Ir2CoNi (I-4m2)
functional: r²SCAN
lattice parameter a: 3.621 Å
lattice parameter c: 7.491 Å
crystallographic density Dx: 16.98 g/cc
average nearest-neighbor distance: 2.561 Å
mean interatomic distance between cobalt and its 12 nearest neighbouring atoms: 2.590 Å

BaSrOTe (Pma2), 2 + 2 superlattice
functional: PBEsol
effective mass of electrons: 0.36 m_0

Cs3CuAgI (Pmma), periodic 2/2 multilayer
functional: PBEsol
mean atomic volume: 41.6 Å^3/atom

scheelite-type CaMoO4 (I41/a)
functional: PBEsol
heat of formation: -2.63 eV per atom
measured: formation enthalpy = -1546 kJ/mol, or -2.6705 eV/atom (tetragonal, 298 K)

Mo2FeCoIr4 (Pmmm), periodic 1/1 multilayer
functional: PBEsol
θD from the mean sound velocity: 488.2 K

Mo2Ag2CuAl3 (P4mm)
functional: PBEsol
mean atomic volume: 14.9 Å^3/atom

Ba3STeSe (P2/m), periodic 1/1 multilayer
functional: r²SCAN
mean atomic volume: 37.8 Å^3/atom

TiGeO4 (P2_1), periodic 4/4 multilayer
functional: DD-r²SCANH
calculated electronic band gap: 7.27 eV